PBEsol gives the point defect Ga(Cd) (site 2 of 4) in Mg2Cd4Se3Te3 (P3m1, no. 156) (1/12 substitution) (remark: doubtful: the moment doesn't fit the electron count, so bands are partly filled on this k-mesh) a total spin moment per cell of 0.589 μ_B and a maximum site-projected spin moment of 0.112 μ_B.